DFT results

Compound & Symmetry & System & Method & Remark & Surface energy σ [J m-2] \\
\hline
cubic NiAlSi (110) & F-43m, No. 216 & spin-unpolarized & r2SCAN & - & 1.79 \\
rhombohedral MgSi$_{2}$P$_{2}$Cl$_{2}$ (0001) & R-3m, No. 166 & - & r2SCAN+rVV10 & - & 0.11 \\
Lu3B5O12 & Pmna & (100) surface & r2SCAN & - & 1.45 \\
rhombohedral Sn$_{2}$P$_{2}$S$_{6}$ (10-17) & R-3, No. 148 & - & r2SCAN+rVV10 & perhaps lowered by a distortion & 0.17 \\
cubic ZnCo$_{2}$Se$_{4}$ (100) & Fd-3m, No. 227 & different cut, spin-unpolarized & r2SCAN+rVV10 & may be polar & 1.03 \\
cubic ScTi$_{3}$C$_{4}$ (111) & Pm-3m, No. 221 & - & r2SCAN & - & 1.94 \\
rhombohedral Sm$_{4}$Ti$_{3}$O$_{12}$ (11-23) & R-3, No. 148 & - & r2SCAN & - & 1.31 \\
orthorhombic TiTaO$_{3}$N (210) & P2$_{1}$2$_{1}$2$_{1}$, No. 19 & - & r2SCAN & - & 1.46 \\
trigonal PbTh$_{2}$O$_{2}$ (01-12) & P-3m1, No. 164 & - & r2SCAN & - & 0.79 \\
rhombohedral BeSi$_{2}$S (10-17) & R3m, No. 160 & - & r2SCAN & may be polar & 1.09 \\
triclinic (C$_{2}$H$_{6}$)(CH$_{4}$)(HCl)$_{2}$(PCl$_{2}$F) & P-1, No. 2 & (010) slab & r2SCAN+rVV10 & - & 0.08 \\
rhombohedral Ir$_{4}$Ge$_{3}$Sb$_{6}$Te$_{3}$ (10-11) & R-3, No. 148 & - & r2SCAN & may be polar & 0.92 \\
orthorhombic ZrMoN$_{2}$ (212) & Pnma, No. 62 & - & r2SCAN & - & 2.18 \\
trigonal Ni$_{2}$Mn$_{2}$Cr$_{2}$O$_{9}$ (0001) & P-3c1, No. 165 & - & r2SCAN+U & may be polar & 1.69 \\
monoclinic Ca$_{2}$MgTe$_{3}$ (11-3) & P2/m, No. 10 & - & r2SCAN+rVV10 & - & 0.48 \\
orthorhombic HgAsP (100) & Pna2$_{1}$, No. 33 & - & r2SCAN & - & 0.38 \\
tetragonal AgGaGeSe$_{4}$ (105) & I-4, No. 82 & - & r2SCAN+rVV10 & - & 0.49 \\
tetragonal RuPt (001) & P4/nmm, No. 129 & - & r2SCAN & - & 1.80 \\
ThOsSb3 & Pbcm & (100) surface & r2SCAN & - & 0.97 \\
Zr2TiO6 & P21/c & (211) surface & r2SCAN & - & 1.15 \\
hexagonal Sc$_{3}$Si$_{5}$ (11-20) & P-62m, No. 189 & - & r2SCAN & - & 1.21 \\
tetragonal V$_{2}$FeB$_{2}$ (221) & P4/mbm, No. 127 & - & r2SCAN & - & 3.70 \\
tetragonal Hf$_{2}$N (111) & P4$_{2}$/mnm, No. 136 & - & r2SCAN & - & 2.19 \\
rhombohedral GaF$_{3}$ (11-20) & R-3c, No. 167 & - & r2SCAN & - & 0.86 \\